Crystal, Case, Theory, Remark, Result
Zn at the Cu(111)/α-quartz SiO2(0001) coincidence interface with O-terminated SiO2, "areal solute density 1/0.66 nm⁻², commensurate 4:1 surface cells, θ = 0°, ε(SiO2) = 2.8%, 2.8%", GGA-PBEsol, "the same calculation in r2SCAN missed its lab check; an idealized interface, with no sites tried inside the SiO2; the conductor would break within itself first; the bare oxygen-rich face may have a lower form", "free-surface minus interface segregation energy per solute atom (Rice-Wang, negative = embrittling), with the solute on the Cu fracture surface 0.05 eV"
Zn in the Σ5 (001) twist grain boundary of FCC Ir, one solute per 0.74 nm² of boundary area, r²SCAN, only its sign was checked against measurements, "Rice-Wang ΔW_sep per solute, no solute migration to a better surface site after cleavage (< 0 embrittling) -0.49 eV; change in ideal work of separation per area, solute remaining where cleavage leaves it -0.11 J/m²"
As solute atom at the Σ3 (111) symmetric tilt grain boundary about [1-10] in fcc Cu, one solute per 0.66 nm² of boundary area, RPBE, only its sign in r2SCAN was checked against measurements, "Rice-Wang embrittlement energy per solute atom, signed negative for embrittlers and positive for cohesion enhancers, solute at its lowest-energy site on either fracture surface -1.02 eV"
V at the Σ3 (112)[1-10] symmetric tilt grain boundary in bcc Mo, one solute atom per 0.73 nm², GGA-PBEsol, only its sign in r2SCAN was checked against measurements, "Rice-Wang embrittlement energy per solute atom, signed negative for embrittlers and positive for cohesion enhancers, solute at its lowest-energy site on either fracture surface -0.17 eV"
Sn segregant at the N-terminated Mo(110)/TiN(111) coincidence interface, "areal solute density 1/0.98 nm⁻², commensurate 14:13 surface cells, θ = 0.8°, ε(TiN) = 0.2%, -2.7%", GGA-PBEsol, "the same calculation in r2SCAN missed its lab check; an idealized interface, with no sites tried inside the TiN; the fracture surfaces are metastable", "change in ideal work of separation per segregant atom, Rice-Wang thermodynamic model, segregant on the TiN fracture surface (negative if embrittling) -2.67 eV"
Al-terminated θ-CuAl2(001)/Ta-terminated TaN(0001) (WC type) coincidence interface with Mn on the Cu site, "areal solute density 1/1.08 nm⁻², commensurate 3:15 surface cells, θ = 15°, ε(TaN) = 0.1%, -3.7%", RPBE, "the same calculation in r2SCAN missed its lab check; an idealized interface, with no sites tried inside the TaN; may depend strongly on the coverage; the conductor would break within itself first; the fracture surfaces are metastable", "change in ideal work of separation per segregant atom, Rice-Wang thermodynamic model, segregant on the CuAl2 fracture surface (negative if embrittling) -0.31 eV"
Cl segregated at the Σ9 (221)[1-10] symmetric tilt grain boundary in bcc W, one solute per 0.90 nm² of boundary area, RPBE, only its sign in r2SCAN was checked against measurements, "Rice-Wang embrittlement energy per solute atom, signed negative for embrittlers and positive for cohesion enhancers, solute at its lowest-energy site on either fracture surface -4.47 eV"